* an O vacancy in amorphous InGaZnO4 (cooled at 270 K/ps), 168-atom sample no. 1: HSE (remark: a learned potential made the glass; not checked against measurements; the RPA puts such levels lower in energy; corrected for the glass's own relaxation) energy separation E_C − E_T for the +2/0 transition between the lowest-energy sites of the two charge states -0.20 eV